First-principles data

1. 3C-SiC (F-43m), Mn on Si's site, 3C polytype, charge +1, spin 1, about Td symmetry, nucleus: C with 4 Si at 1.88 to 1.89 Å, 3.62 Å from the atom with the most spin, mean of 12 alike: r2SCAN on HSE06 geometries (remark: may be spin-contaminated) spin-up minus spin-down electron count in the atom's Voronoi cell 0.000 electrons
2. monoclinic HfO2 (P21/c), Si on Hf's site next to Zr on Hf's site, charge +1, spin 1/2, about C1 symmetry, nucleus: Hf with 7 O at 2.02 to 2.27 Å, 2.15 Å from the atom with the most spin: HSE06 spin-up minus spin-down electron count in the atom's Voronoi cell -0.003 electrons, atomic d spin population ρd (PAW sphere) -0.004 electrons